r2SCAN+rVV10 predicts that RuO₄ adsorbed on an α-cristobalite SiO₂(101) slab carrying 4.9 F per nm² (associative (non-dissociative) adsorption at 0.61 nm⁻²) has a shortest nonbonded Ru···F distance between adsorbate Ru and surface F of 3.21 Å and a largest change in ruthenium-oxygen bond length on adsorption of 0.007 Å.